ordered Sn1.5Si0.5Pb3 (space group R3m) by HISS => atomic volume 36.4 Å³ per atom